Calculated properties

TaW2MoSi8 (Cmmm, No. 65) / PBEsol / lowest ω_opt(Γ) (< 0 if imaginary) 146.2 cm-1 / λ_ep 0.212 / mean free path of electrons at 300 K 11.64 nm
Mg2CdZn2Se5 (R3m) / r2SCAN / lowest ω_opt(Γ) (< 0 if imaginary) 27.22 cm-1 / direction-averaged lattice contribution to the thermal conductivity at 300 K 6.269 W/m·K / in-plane (⊥ c) lattice thermal conductivity at 300 K 7.568 W/m·K / mean phonon thermal conductivity κ_ph at 300 K, excluding phonon-isotope scattering 6.536 W/m·K
Zr4InGeN2 (P-6m2, No. 187) / HSE06 / lowest ω_opt(Γ) (< 0 if imaginary) 73.20 cm-1
Cd2Sb2O7 (cadmium pyroantimonate) (C2/m, No. 12) / PBEsol / lowest ω_opt(Γ) (< 0 if imaginary) 69.58 cm-1 / average high-frequency dielectric constant 4.300 / long-wavelength index of refraction (isotropic average) 2.074
InAl2PAs2 (P3m1), -1% uniaxial strain along [0001] / PBEsol / lowest ω_opt(Γ) (< 0 if imaginary) 45.89 cm-1 / direction-averaged lattice contribution to the thermal conductivity at 300 K 17.54 W/m·K / in-plane (⊥ c) lattice thermal conductivity at 300 K 20.60 W/m·K / lattice thermal conductivity in the c direction at 300 K 11.44 W/m·K / mean phonon thermal conductivity κ_ph at 300 K, excluding phonon-isotope scattering 17.56 W/m·K
MoSTe (Cm), -3% uniaxial strain along [010] / rVV10 / lowest ω_opt(Γ) (< 0 if imaginary) 75.50 cm-1
In4SSe (C2/m, No. 12), under biaxial strain of +2% in the (001) plane / HSE06 / lowest ω_opt(Γ) (< 0 if imaginary) 37.71 cm-1
C15 TaCr2, under biaxial strain of +0.75% in the (111) plane / r2SCAN / lowest ω_opt(Γ) (< 0 if imaginary) 151.5 cm-1
Li3BrICl (Cc), -0.75% biaxial strain in the (100) plane / r2SCAN / lowest ω_opt(Γ) (< 0 if imaginary) 37.06 cm-1 / average high-frequency dielectric constant 2.773 / long-wavelength index of refraction (isotropic average) 1.665
Zr4ZnSnC2 (P-6m2, No. 187) / MACE-MPA-0 (machine-learned potential) / lowest ω_opt(Γ) (< 0 if imaginary) 61.42 cm-1
La2InSn (P4/mmm, No. 123), fixed La2InGa cell / PBEsol / lowest ω_opt(Γ) (< 0 if imaginary) 71.81 cm-1
TaTe2H (R3m, No. 160) / rev-vdW-DF2 / lowest ω_opt(Γ) (< 0 if imaginary) 109.0 cm-1
Ba4La2AlInO2 (I4/mmm, No. 139) / r2SCAN / lowest ω_opt(Γ) (< 0 if imaginary) -56.42 cm-1
Sr2AlSbO6 (I4/m, No. 87) / r2SCAN / lowest ω_opt(Γ) (< 0 if imaginary) 23.11 cm-1
B2NP (R3m, No. 160), under biaxial strain of +1.5% in the (10-10) plane / r2SCAN / lowest ω_opt(Γ) (< 0 if imaginary) 310.1 cm-1
SrAgBi (I4_1md, No. 109), at a pressure of 2 GPa / r2SCAN / lowest ω_opt(Γ) (< 0 if imaginary) 24.29 cm-1
Hf4AlPC2 (P-6m2, No. 187), fixed Hf4InPC2 cell / HSE06 / lowest ω_opt(Γ) (< 0 if imaginary) 66.76 cm-1
VGe (P2_13, No. 198), fixed RuGe cell / PBEsol / lowest ω_opt(Γ) (< 0 if imaginary) 121.7 cm-1
AgCoIn2Bi2 (F222, No. 22) / PBEsol / lowest ω_opt(Γ) (< 0 if imaginary) 27.70 cm-1
Ta5W (P-3m1, No. 164) / vdW-DF3-opt2 / lowest ω_opt(Γ) (< 0 if imaginary) 102.7 cm-1
LaAuZn2Ga (Imm2, No. 44) / PET-OMat-S (machine-learned potential) / lowest ω_opt(Γ) (< 0 if imaginary) 29.81 cm-1
Cd2AsI (I-42d, No. 122), fixed Cd2AsBr cell / HISS / lowest ω_opt(Γ) (< 0 if imaginary) 23.62 cm-1
NbVFe (Imma), -2.4% biaxial strain in the (010) plane / PET-OMat-S (machine-learned potential) / lowest ω_opt(Γ) (< 0 if imaginary) 114.2 cm-1
Ni5Al3 (Cmmm) / CHGNet 0.3.0 (machine-learned potential) (remark: doubtful: it relaxed to a cell whose proportions differ from the given one's by over 8%) / lowest ω_opt(Γ) (< 0 if imaginary) 83.11 cm-1
Ge2Bi2S5 (P-3m1, No. 164) / r2SCAN+rVV10 / lowest ω_opt(Γ) (< 0 if imaginary) -95.49 cm-1
α-yttrium dicarbide / HSE06 / lowest ω_opt(Γ) (< 0 if imaginary) 331.7 cm-1
Mn2Fe2HfZrSi4 (C222, No. 21), under +5.4% shear between [010] and [001] / SevenNet-0 (machine-learned potential) (remark: doubtful: it relaxed to a cell whose proportions differ from the given one's by over 8%) / lowest ω_opt(Γ) (< 0 if imaginary) 61.41 cm-1
SrMg2PtPb (I4mm, No. 107) / PBEsol / lowest ω_opt(Γ) (< 0 if imaginary) 58.14 cm-1
In2Al4P3As3 (P3m1), -1% biaxial strain in the (0001) plane / PET-OMAD-S (machine-learned potential) / lowest ω_opt(Γ) (< 0 if imaginary) 32.42 cm-1
Fe3Al (triiron aluminide) (Fm-3m, No. 225), under biaxial strain of +2.4% in the (111) plane / r2SCAN / lowest ω_opt(Γ) (< 0 if imaginary) 180.8 cm-1
In4GaP5 (I-4, No. 82), uniaxial strain ε = -1.5% along [100] / MACE-MPA-0 (machine-learned potential) / lowest ω_opt(Γ) (< 0 if imaginary) 74.71 cm-1
HfWSn (I4/mmm) / r2SCAN / lowest ω_opt(Γ) (< 0 if imaginary) 73.01 cm-1